Computed values

When a Ga atom (bonded to 6 O; 3.11 Å from the defect) at an O vacancy with one H 3.6 Å away (charge -1; as H on metal; the missing O was bonded to 1 In and 2 Ga; the metals nearest to the vacant site are In at 1.5 Å, Ga at 1.7 Å, In at 2.5 Å, Ga at 3.0 Å and Ga at 3.3 Å) in amorphous ternary oxide containing indium and gallium in a mole ratio of 1 to 2 is calculated with r2SCAN (remark: not checked against measurements; a learned potential made the glass; metals trap two of the electrons, and in HSE06 such forms are almost never as stable as charge +1; without the cell's charged background, about 0.2 eV higher per unit of positive charge; with the core hole its sign may differ), the initial-state Ga 1s binding-energy shift (relative to its element's mean in the defect-free film) is -0.33 eV and the initial-state Ga 1s binding-energy shift (relative to the same atom without the defect) is -0.16 eV. When the Ge(Ga)-Mn(Ga) associate in hexagonal GaN (charge 0, spin 5/2, about C1 symmetry, nucleus: Ga with 4 N at 1.90 to 1.96 Å, 3.18 Å from the atom with the most spin) is calculated with DD-PBE0 on HSE06 geometries, the quadrupole coupling eQVzz/h of ⁶⁹Ga is -12.1 MHz and the net spin on the atom (in its Voronoi cell) is 0.011 electrons. We ran r2SCAN+rVV10 on a slab model of the monoclinic HfO2 (001) surface (P21/c, free-standing, 6 cation layers) (p(2×1), clean surfaces, 1 substitutional Be at Hf sites with 1 O vacancy per 53 Å² cell, dopants in the surface cation layer) (remark: this method missed its lab check; the doped film is only metastable with the dopants in the middle) and found that its segregation energy from the film's middle (negative if favorable) is -2.622 eV per Be. When a Se vacancy near the interface of amorphous Al2O3 on monolayer WSe2 (1.6 Å into the monolayer WSe2 from interface 1, at a site bonded to 3 W, Fermi level at the VBM of monolayer WSe2, against trigonal Se) is calculated with r2SCAN+rVV10 (remark: one site in one model; includes a wider rearrangement of the stack; not checked against measurements), the formation energy (charge 0) is 3.15 eV and the formation energy (charge -2) is 5.88 eV. We ran r2SCAN on a pair of substitutional Co and P atoms on the Cu sublattice of cubic Cu in Fm-3m, no. 225 (supercell of 108 sites, pair distance 3.59 Å, ideal sites 3.57 Å apart, 4 shared host neighbours) and found that its shortest P-Cu distance is 2.52 Å and its displacement of P off the lattice site is 0.01 Å. We ran HSE06 ΔSCF on a Si atom (bonded to 1 O at 1.65 Å and 3 Si at 2.33 to 2.37 Å; bonded to the added O; 1.9 Å into the Si from the Si/SiO2 interface at the channel's upper face) at interstitial O (charge 0; 0.8 Å into the Si from the Si/SiO2 interface at the channel's upper face) in a stack of HfO2 on Si(001) with an interfacial SiO2 layer (remark: atoms' shifts narrowly missed their lab check; one small model of the interface; the frozen core made Si's shifts 12% too large in test molecules) and found that its core-level Si 2p binding-energy shift (relative to the same atom without the defect) is 0.74 eV. When the gas-phase oxidative addition Rh(C2H4)Cp + PH3 → RhH(C2H4)(PH2)Cp is calculated with ωB97X-D3(BJ), the reaction entropy at 298 K and 1 bar is -153.9 J/(mol K) and the zero-point contribution to the reaction enthalpy is 12.2 kJ/mol. We ran PBEsol on r2SCAN+rVV10 geometries on Na/Nb co-doped BaTiO3 perovskite (4 Na replacing Ba and 4 Nb replacing Ti per 8 f.u.) (stress-free SQS, single configuration, sp. gr. Cc, pseudocubic c ≥ b ≥ a) (remark: not checked against measurements) and found that its mean Born effective charge of O along a is -3.12 e, its mean Born effective charge of O along b is -2.98 e and its mean Born effective charge of O along c is -2.98 e. We ran r2SCAN with HSE06 band edges on Rh on Pb's site in tetragonal PbTiO3 in P4mm (in the growth that favours it most, with chemical potentials relative to the elements of 0 eV for Rh and -1.18 eV for Pb) (remark: not checked against measurements) and found that its formation energy with Fermi level at valence band top (charge +3) is 1.22 eV, its formation energy with Fermi level at valence band top (charge +2) is 0.49 eV, its formation energy with Fermi level at valence band top (charge +1) is 0.69 eV, its formation energy with Fermi level at valence band top (charge 0) is 1.72 eV, its formation energy with Fermi level at valence band top (charge -1) is 2.94 eV and its formation energy with Fermi level in mid gap is 1.41 eV. We ran HSE06 on the Al(Si)-Mg(Si) associate in 4H-SiC (4H polytype, charge -1, spin 1, on the hexagonal site of Si and the quasi-cubic site of Si, about Cs symmetry, nucleus: Si with 4 C at 1.82 to 1.90 Å, 1.82 Å from the atom with the most spin, mean of 2 alike) (remark: the isotropic part lacks core polarization) and found that its isotropic ²⁹Si hyperfine coupling a is 14.7 MHz and its axial ²⁹Si hyperfine coupling b (A∥ = a + 2b) is 0.30 MHz. We ran r2SCAN+rVV10 on the band of the antisymmetric deformation of SiH3 bonded to O (the lower in wavenumber of 2 such; one mode per cell) at the reacting site after the step O-H* + SiH3(NiPr2) → O-SiH3* + HNiPr2 on amorphous InGaZnO4 with 6.9 OH per nm² (1.2 nm² cell) (remark: such values missed their lab check in r2SCAN+rVV10; one small patch, and a learned potential made the glass; the product may have lower forms) and found that its harmonic wavenumber is 934 cm-1 and its harmonic wavenumber with D in place of H is 678 cm-1. We ran r2SCAN on HSE06 geometries on the Mg(Si)-K(i) associate in alpha-quartz SiO2 in P3221, no. 154 (charge 0, spin 1/2, about C1 symmetry, nucleus: O with 2 Si at 1.64 to 1.66 Å and 1 K at 2.77 Å, 5.01 Å from the atom with the most spin) (remark: HSE06, which gave the structure, may spread the hole too far; in a test radical the isotropic part was over 25% off the all-electron value) and found that its isotropic ¹⁷O hyperfine coupling a is -8.80 MHz and its axial ¹⁷O hyperfine coupling b (A∥ = a + 2b) is -2.15 MHz. When the homogeneous gas-phase protolytic reaction between Pt(CH3O)2F4 and CH3OH producing Pt(CH3O)3F3 and HF is calculated with PBE0-D3(BJ)//ωB97X-D3(BJ) (remark: the same calculation in ωB97M-V missed its lab check on transition metals' reaction enthalpies; strong spin-orbit coupling is left out), the reaction enthalpy at 298 K is -35.0 kJ/mol. When Fe(N) in tetragonal TiTaN2 in I41/amd, no. 141 (ordered alloy) is calculated with optB86b-vdW on r2SCAN geometries (remark: not checked against measurements), the solution energy (against bulk Fe and N2) is 5.30 eV. We ran rev-vdW-DF2 on Hf(NH2)F2/HfN(100) with mixed Hf/N termination and found that its shortest bond from adsorbate Hf to surface N is 2.22 Å, its shortest bond from adsorbate Hf to surface Hf is 3.19 Å, its shortest bond from adsorbate F to surface Hf is 2.14 Å, its shortest bond from adsorbate N to surface Hf is 2.25 Å, its longest Hf-F bond length within the adsorbate is 2.10 Å and its Hf-N bond length within the adsorbate is 2.19 Å. When a surface Ta atom (bonded to 5 N, and to N of the adsorbate; 0.5 Å below the adsorbate-free surface's top heavy atom; one of 2 alike) beside intact adsorbed Ta(NMe2)5 on distorted, bare (100) slab of cubic TaN (areal coverage of 0.65 per square nanometer) is calculated with RPBE ΔSCF on r2SCAN+rVV10 geometries (remark: its lab check passed, but had no case like this; the thin slab distorts; the surface is metastable, as it has a lower form; partly dissociated, with a bond stretched by over 18%; the slab is probably too thin, so it may be 0.4 eV off; its calibration, in a metal, may not carry over), the core-level Ta 4f7/2 binding energy (from the Fermi level, calibrated to one measured line) is 23.72 eV.